Task: estimate the GGA-PBEsol result for the (100) surface of Ru2CoAl3 in P4/nmm (8.3 Å film).
Answer: surface energy 2.54 J/m2

Task: estimate the r²SCAN result for the (110) surface of MgHN in Ama2 (3.5 Å film).
Answer: surface energy 0.99 J/m2

Task: estimate the r²SCAN result for the (100) surface of CaMnAsH in P4/nmm (5.7 Å film) (remark: doubtful).
Answer: surface energy 1.00 J/m2

Task: estimate the PET-OMat-S (machine-learned potential) result for the Pd2Ti3(101) surface in P4/mmm (11.2 Å film).
Answer: surface energy 1.82 J/m2

Task: estimate the GGA-PBEsol result for the Cl6HgRbTl(11-20) surface in P312 (13.6 Å film).
Answer: surface energy 0.10 J/m2

Q: What does GGA-PBEsol give for the (100) surface of MgTe (magnesium telluride) in P4_2/mnm (15.5 Å film)?
A: The surface energy is 0.22 J/m2.

Task: estimate the HSE result for the BaLaSi2(100) surface in Cmcm (6.8 Å film) (remark: doubtful: it includes the strain energy of another functional's geometry).
Answer: surface energy 0.96 J/m2

Task: estimate the PET-OMat-S (machine-learned potential) result for the IrTa(100) surface in I4_1/amd (9.7 Å film).
Answer: surface energy 2.75 J/m2

Q: What does HSE give for the AgCu9(100) surface in C2/m (8.1 Å film) (remark: doubtful: it includes the strain energy of another functional's geometry)?
A: The surface energy is 1.51 J/m2.

Task: estimate the TM result for the FeIr2Rh(100) surface in I4/mmm (5.7 Å film) (remark: doubtful: it includes the strain energy of another functional's geometry).
Answer: surface energy 3.34 J/m2

Q: What does r²SCAN+rVV10 give for the As2BaMnO8(100) surface in C2/m (8.1 Å film) (remark: not the ground state)?
A: The surface energy is 1.54 J/m2.

Q: What does r²SCAN+SOC give for the Au4MgTi(110) surface in P4/mmm (7.2 Å film) (remark: doubtful: it includes the strain energy of another functional's geometry)?
A: The surface energy is 1.12 J/m2.

Q: What does MACE-MPA-0 (machine-learned potential) give for the (110) surface of Fe2AlSi in P4/mmm (7.9 Å film)?
A: The surface energy is 1.78 J/m2.

Task: estimate the GGA-PBEsol result for the DyGaPt(001) surface in Pnma (3.8 Å film).
Answer: surface energy 1.29 J/m2

Q: What does vdW-DF-cx give for the Br2HK(11-20) surface in P6_3/mmc (5.1 Å film) (remark: doubtful: it includes the strain energy of another functional's geometry)?
A: The surface energy is 0.16 J/m2.

Q: What does DFT-LDA give for the BaHfN4W(110) surface in P2_1/m (7.9 Å film) (remark: doubtful: it includes the strain energy of another functional's geometry)?
A: The surface energy is 0.90 J/m2.

Q: What does r²SCAN give for the AgGa2Pt2(100) surface in P4/mbm (7.4 Å film)?
A: The surface energy is 1.46 J/m2.

Task: estimate the HSE12s result for the Al5Co2Ni2Ru(110) surface in P4mm (8.2 Å film) (remark: doubtful: it includes the strain energy of another functional's geometry).
Answer: surface energy 1.86 J/m2

Task: estimate the r²SCAN result for the (001) surface of Ca2ZnO3 in Immm (14.5 Å film).
Answer: surface energy 1.53 J/m2

Q: What does EAM (force field) give for the CoNiPt2(100) surface in I4/mmm (9.4 Å film)?
A: The surface energy is 2.52 J/m2.

Task: estimate the r²SCAN+SOC result for the MoNZr(100) surface in P4/nmm (8.0 Å film).
Answer: surface energy 3.09 J/m2

Q: What does HISS give for the AgBiSr(11-20) surface in P6_3mc (9.8 Å film) (remark: doubtful: it includes the strain energy of another functional's geometry)?
A: The surface energy is 0.64 J/m2.

Task: estimate the vdW-DF3-opt1 result for the Al5CuY3(10-10) surface in P-62m (6.0 Å film) (remark: doubtful: it includes the strain energy of another functional's geometry).
Answer: surface energy 1.53 J/m2

Q: What does mBEEF give for the Br2Cl4Rb2V(101) surface in I4/mmm (11.5 Å film) (remark: doubtful: it includes the strain energy of another functional's geometry)?
A: The surface energy is 0.03 J/m2.